DFT results

HSE run on an O vacancy near the interface of amorphous HfO2 on amorphous InGaZnO4, 4.1 Å into the amorphous InGaZnO4 from interface 2, at a site bonded to 1 Ga + 3 In (remark: one site in one model; one charge is only metastable; the glass itself may hold the carrier; the defect moves or rebonds away from this site; a nearby site is lower; a lower state of another sort isn't counted; a lower structure may be missing; this method missed its lab check) finished: E_t − E_v (+2/+1), a-InGaZnO4 = 3.45 eV, (+2/+1) charge transition level below the CBM of amorphous InGaZnO4 = -0.82 eV, E_t − E_v (+2/+1), a-HfO2 = 2.90 eV, (+2/+1) charge transition level below the CBM of amorphous HfO2 = 2.65 eV, E_t − E_v (+2/0), a-InGaZnO4 = 2.99 eV, (+2/0) charge transition level below the CBM of amorphous InGaZnO4 = -0.36 eV
HSE run on W_Ga near the a-Al2O3/a-InGaZnO4 interface, 2.4 Å into the a-InGaZnO4 from interface 1 (remark: one site in one model; one charge is only metastable; the glass itself may hold the carrier; this method missed its lab check) finished: E_t − E_v (+3/+2), a-InGaZnO4 = 2.86 eV
HISS run on extra H atom at an interstitial site near the amorphous SiO2/amorphous InGaZnO4 interface, site in a-SiO2 at 5.7 Å from interface no. 1, bound to 1 O in the +1 state and to 1 Si in the -1 state (remark: one site in one model; a metastable level in HSE06; includes a wider rearrangement of the stack; its depth differs with its charge; the same calculation in HSE06 missed its lab check) finished: E_t − E_v (0/-1), a-InGaZnO4 = 2.77 eV